Task: estimate the r2SCAN on r2SCAN+rVV10 geometries result for γ-InSe (R3m) doped with Sn on 2% of the In sites (3.4×10²⁰ cm⁻³) (bulk layered crystal, periodic array of neutral dopants, site beside 3 Se and 1 In (in its layer's upper half, along z), at the undoped r2SCAN+rVV10 lattice, site symmetry m, no spin-orbit coupling) (remark: not checked against measurements; another form is close in energy, and other methods may prefer it; its carriers are neither clearly free nor bound).
Answer: total magnetization per dopant atom 0.99 μ_B, magnetic moment of the tin atom 0.11 μ_B and magnetic moment on the ligands of Sn 0.34 μ_B

Task: estimate the TASK on r2SCAN+rVV10 geometries result for Cl-substituted 2H-MoSe₂ (P63/mmc, 1% of Se replaced, N_Cl = 3.2×10²⁰ cm⁻³) (bulk layered crystal, periodic neutral dopants, undoped r2SCAN+rVV10 lattice, site symmetry 3m, no SOC) (remark: not checked against measurements; another form is close in energy, and other methods may prefer it; its carriers are neither clearly free nor bound).
Answer: total magnetization per dopant atom 0.95 μ_B, magnetic moment of the chlorine atom 0.03 μ_B and magnetic moment on the ligands of Cl 0.90 μ_B

Task: estimate the HSE06 on r2SCAN geometries result for R3m-phase InGaZnO₄ doped on the In site at Re/(Re + In) = 11.1 at.% (1.4×10²¹ Re atoms/cm³) (periodically doped crystal, Ga and Zn segregated by layer, neutral dopants, cell held at the pristine r2SCAN size and shape, no spin-orbit interaction) (remark: not checked against measurements; unreliable, as the coarse k-mesh may polarize the carriers falsely).
Answer: total magnetization per dopant atom 3 μ_B, magnetic moment of the rhenium atom 2.44 μ_B and magnetic moment on the ligands of Re 0.11 μ_B

Task: estimate the HSE06 on r2SCAN geometries result for AlP (F-43m) with Ge on 6.25% of the Al sites (1.5×10²¹ cm⁻³) (periodic array of neutral dopants, at the undoped r2SCAN lattice, no spin-orbit coupling) (remark: not checked against measurements; unreliable, as the coarse k-mesh may polarize the carriers falsely).
Answer: total magnetization per dopant atom 0.93 μ_B, magnetic moment of the germanium atom 0.11 μ_B and magnetic moment on the ligands of Ge 0.13 μ_B

Q: What does LAK on r2SCAN geometries give for β-Ga₂O₃:Ti (C2/m, [Ti] = 6.3×10²⁰ cm⁻³, on 1.67% of Ga sites) (ordered array of neutral impurities, 6 nearest-neighbor O, pure host's r2SCAN lattice, spin-orbit coupling neglected) (remark: not checked against measurements; dopant states pin the Fermi level, so the carrier count is an estimate)?
A: The total magnetization per dopant atom is 0.93 μ_B, the magnetic moment of the titanium atom is 0.81 μ_B and the magnetic moment on the ligands of Ti is -0.03 μ_B.

Q: What does HSE06 on r2SCAN geometries give for cubic BN (F-43m) with Mg on 3.12% of the B sites (2.7×10²¹ cm⁻³) (periodic array of neutral dopants, at the undoped r2SCAN lattice, no spin-orbit coupling) (remark: not checked against measurements; unreliable, as the coarse k-mesh may polarize the carriers falsely; its carriers are neither clearly free nor bound)?
A: The total magnetization per dopant atom is 1 μ_B, the magnetic moment of the magnesium atom is 0.03 μ_B and the magnetic moment on the ligands of Mg is 0.40 μ_B.

Q: What does LAK on r2SCAN+rVV10 geometries give for 2H-MoSe2 (P63/mmc) with I on 1% of the Se sites (3.2×10²⁰ cm⁻³) (bulk layered crystal, periodic array of neutral dopants, at the undoped r2SCAN+rVV10 lattice, no spin-orbit coupling) (remark: not checked against measurements; its carriers are neither clearly free nor bound)?
A: The total magnetization per dopant atom is 0.79 μ_B, the magnetic moment of the iodine atom is 0.02 μ_B and the magnetic moment on the ligands of I is 0.70 μ_B.

Q: What does LAK on r2SCAN geometries give for InP (space group F-43m) doped with 6.1×10²⁰ cm⁻³ Mn occupying 3.12% of the In sublattice (periodic array of neutral dopants, undoped r2SCAN+rVV10 lattice, site symmetry -43m, no SOC) (remark: not checked against measurements)?
A: The total magnetization per dopant atom is 4 μ_B, the magnetic moment of the manganese atom is 4.06 μ_B and the magnetic moment on the ligands of Mn is -0.20 μ_B.

Task: estimate the HSE06 on r2SCAN geometries result for cubic BN (F-43m) with Si on 6.25% of the N sites (5.3×10²¹ cm⁻³) (periodic array of neutral dopants, at the undoped r2SCAN lattice, site symmetry -43m, no spin-orbit coupling) (remark: not checked against measurements; another form is close in energy, and other methods may prefer it; unreliable, as the coarse k-mesh may polarize the carriers falsely; its carriers are neither clearly free nor bound).
Answer: total magnetization per dopant atom 1 μ_B, magnetic moment of the silicon atom 0.22 μ_B and magnetic moment on the ligands of Si 0.27 μ_B

Q: What does LAK on r2SCAN geometries give for Mn-substituted 4H-SiC (P63mc, dopant concentration 7.6×10²⁰ cm⁻³, 1.56% of Si positions) (neutral dopants periodically arranged on quasi-cubic sites (4 C neighbors, symmetry 3m), undoped lattice constants from r2SCAN, SOC omitted) (remark: not checked against measurements; another form is close in energy, and other methods may prefer it)?
A: The total magnetization per dopant atom is 3 μ_B, the magnetic moment of the manganese atom is 3.04 μ_B and the magnetic moment on the ligands of Mn is -0.27 μ_B.